Calculated properties

crystal; symmetry; system; theory; result
MgZrSn; -; (001) slab, about 8 Å thick (on the ordered crystal's own axes); GGA-PBEsol; density of states within about 0.2 eV of the Fermi level 0.851 states/eV per atom
TiF; R-3m; two-dimensional crystal, 1 layer; rVV10; work function 4.44 eV
ScAgCuIn; F-43m; -; PET-MAD-S 1.6 (machine-learned potential); "shear modulus (Hill average) 32.40 GPa; Young's modulus (Hill average) 86.09 GPa; elastic constant C11 101.3 GPa; elastic constant C12 74.86 GPa; elastic constant C44 58.09 GPa; Poisson's ratio (Hill average) 0.329"
CsSrSb; P4/nmm; -; HSE06 hybrid DFT; "lattice constant a 5.724 Å; lattice constant c 8.870 Å; density 3.911 g/cm³; mean distance to the nearest neighbour 3.515 Å; mean distance from Cs to its nearest neighbour 3.875 Å"